r²SCAN run on CuYPbSe3 [Cmcm, No. 63] finished: calculated smallest direct gap = 1.61 eV, calculated energy gap including spin-orbit interaction = 1.11 eV
HSE06 run on HgTlNaS2 [C2/m, No. 12] finished: calculated smallest direct gap = 1.82 eV, calculated energy gap including spin-orbit interaction = 1.55 eV, calculated lowest direct bandgap including spin-orbit interaction = 1.79 eV